DFT results

amorphous InGaZnO₄ surface carrying 6.9 × 10¹⁴ OH/cm², band of the O-H stretch of weakly hydrogen-bonded OH bonded to two Zn (one mode per cell) at the reacting site before the step O-H* + O-MoO2Cl* → (O)2MoO2* + HCl (earlier: MoO2Cl2 binds at O-H and loses Cl as HCl), computational cell 1.2 nm² in area
functional: DFT (PBEsol)
remark: such values missed their lab check in r2SCAN+rVV10; one small patch, and a learned potential made the glass
harmonic wavenumber: 3615 cm-1

H-terminated Si(110) (one H per surface Si atom), band of the antisymmetric Mo-O stretch of O bonded to Mo (one mode per cell) at the reacting site after the step Si-H* + MoO2Cl2 → Si-MoO2Cl* + HCl, computational cell 1.3 nm² in area
functional: DFT (PBEsol)
remark: another conformer than in r2SCAN+rVV10; the product may have lower forms
harmonic wavenumber: 961 cm-1

clean (111) surface of aluminum, band of the symmetric Al-Mo stretch of Mo bonded to four Al and four Cl (mixed with the motion of the slab's own bonds; Al-Cl stretch of Cl bonded to Al and Mo; one mode per cell) at the reacting site before the step MoCl4* → MoCl3* + Cl* (earlier: MoCl5 dissociates at its bond to Cl), computational cell 1.1 nm² in area
functional: DFT (PBEsol)
remark: such values missed their lab check in r2SCAN+rVV10
harmonic wavenumber: 342 cm-1

α-cristobalite SiO2(101) with 4.9 single silanols per nm², band of the In-O stretch of OH bonded to In (one mode per cell) at the reacting site after the step In-O-H* + HfCl4 → In-O-HfCl3* + HCl (earlier: InMe3 binds at O-H and loses Me as CH4, then H2O replaces the grafted group's Me with OH, releasing CH4 (twice)), 1.6 nm² cell
functional: DFT (PBEsol)
remark: such values missed their lab check in r2SCAN+rVV10; another conformer than in r2SCAN+rVV10; the product may have lower forms
harmonic wavenumber: 553 cm-1

hydroxylated (11̄02) surface of α-Al₂O₃ at OH coverages of 4.1 nm⁻² (terminal) and 4.1 nm⁻² (bridging), band of the O-H stretch of hydrogen-bonded OH bonded to three Al (the highest in wavenumber of 3 such; one mode per cell) at the reacting site after the step O-H* + SiMe3(NMe2) → O-SiMe3* + HNMe2, computational cell 1.2 nm² in area
functional: rev-vdW-DF2
remark: such values missed their lab check in r2SCAN+rVV10; the product may have lower forms
harmonic wavenumber: 2752 cm-1

wurtzite ZnO [P63mc], Ag on Zn's site next to interstitial Li, charge 0, Cs symmetry, local vibrational mode: the 2nd highest of 6
functional: HSE06 at r2SCAN's lattice
remark: its lab check passed, but had no case like this; may lie within the host's longitudinal optical band
harmonic wavenumber: 619 cm-1

HfZrO4 [Pc], C on O's site next to Si on Hf's site, polar orthorhombic phase, Hf and Zr in alternate (001) planes, charge -2, at a 4-fold site of O, C1 symmetry, local vibrational mode: the 3rd highest of 3
functional: PBEsol at r2SCAN's lattice
remark: its lab check passed, but had no case like this; the structure may be metastable in r2SCAN; may lie within the host's longitudinal optical band
harmonic wavenumber: 769 cm-1

amorphous Si₃N₄ slab bearing 4.3 NH₂ and 4.3 NH per square nanometer of surface, band of the Si-N stretch of NH2 bonded to Si (the lower in wavenumber of 2 such; one mode per cell) at the reacting site after the step N-H* + HfCl4 → N-HfCl3* + HCl, computational cell 1.2 nm² in area
functional: rev-vdW-DF2
remark: such values missed their lab check in r2SCAN+rVV10; one small patch, and a learned potential made the glass; the product may have lower forms
harmonic wavenumber: 778 cm-1

Si0.5Ge0.5(100), with OH on each dimer's Si and H on its Ge, on alternate sides of the row, band of the Si-O stretch of OH bonded to Si (mixed with the bend of OH bonded to Si; motion of the slab's own bonds; the higher in wavenumber of 2 such; 3 modes per cell) at the reacting site before the step O-H* + HfCl4 → O-HfCl3* + HCl, 1.2 nm² cell
functional: rev-vdW-DF2
remark: one random arrangement of the alloy
harmonic wavenumber (intensity-weighted mean): 856 cm-1

clean (111) surface of iridium, band of the rock of CH3 bonded to Si (the 3rd highest in wavenumber of 3 such; one mode per cell) at the reacting site after the step SiMe3* → SiMe2* + Me* (earlier: SiMe3(NMe2) dissociates at its bond to NMe2), computational cell 1.0 nm² in area
functional: DFT (PBEsol)
remark: such values missed their lab check in r2SCAN+rVV10; the product may have lower forms
harmonic wavenumber: 667 cm-1

zincblende InP, phosphorus self-interstitial, charge 0, Cs symmetry, further mode above the host's phonon bands: the highest of 3, largest on a P with 4 In and 1 P as neighbours
functional: r2SCAN meta-GGA
harmonic wavenumber: 359 cm-1

Ru(0001) + 1/4 ML O (hcp hollows, 2×2), band of the skeletal bend at CH bonded to two C and Pt (mixed with the symmetric Pt-C stretch of CH3 bonded to Pt; the higher in wavenumber of 2 such; one mode per cell) at the reacting site after the step Pt(MeCp)Me3 → Pt(MeCp)Me2* + Me*, computational cell 1.0 nm² in area
functional: DFT (PBEsol)
remark: such values missed their lab check in r2SCAN+rVV10; the product may have lower forms
harmonic wavenumber: 546 cm-1

β-Ga2O3 [C2/m], Be on Ga's site next to a vacancy of O, charge +1, at a 4-fold site of Ga and a 3-fold site of O, Cs symmetry, local vibrational mode: the 2nd highest of 2
functional: r2SCAN meta-GGA
remark: its lab check passed, but had no case like this
harmonic wavenumber: 903 cm-1

bare Mo(110), band of the antisymmetric stretch of H bonded to Mo and Si (mixed with the symmetric stretch of H bonded to Mo and Si; 2 modes per cell) at the reacting site before the step SiH3* → SiH2* + H* (earlier: SiH4 dissociates at its bond to H), 1.1 nm² cell
functional: r2SCAN+rVV10
remark: such values missed their lab check in r2SCAN+rVV10
harmonic wavenumber (intensity-weighted mean): 1042 cm-1
harmonic wavenumber with D in place of H: 748 cm-1

Si₂N₂O [Cmc2₁, orthorhombic], boron substituting for silicon complexed with antisite oxygen on the nitrogen sublattice, charge 0, C1 symmetry, local vibrational mode: the 2nd highest of 2, in a phonon gap
functional: RPBE at r2SCAN's lattice
remark: its lab check passed, but had no case like this; may lie within the host's longitudinal optical band
harmonic wavenumber: 799 cm-1

clean (110) surface of tungsten, band of the skeletal bend at CH bonded to two C and two W (mixed with the W-C stretch of CH bonded to two C and W; one mode per cell) at the reacting site after the step RuCp2 → Ru(C5H5)* + C5H5*, computational cell 1.1 nm² in area
functional: rev-vdW-DF2
remark: such values missed their lab check in r2SCAN+rVV10; the product may have lower forms
harmonic wavenumber: 597 cm-1